YHBrI in P-3m1 by r2SCAN+D3(BJ) → mean atomic volume 24.3 Å³ per atom
double perovskite Ba$_2$ZnMoO$_6$ by PET-OMat-S (machine-learned potential) → mean atomic volume 13.8 Å³ per atom